Computed values

crystal; symmetry; method; net spin moment [μB per atom]
La2MnAgC; P4/mmm; r2SCAN; 0.00
rhombohedral Ag1 Co1 Pd2; R3m; r2SCAN; 0.63
monoclinic FrMnF4·2H2O; C2/c; r2SCAN+U; 0.33
rhombohedral Ni15 Zn2 Zr2; R-3m; r2SCAN; 0.25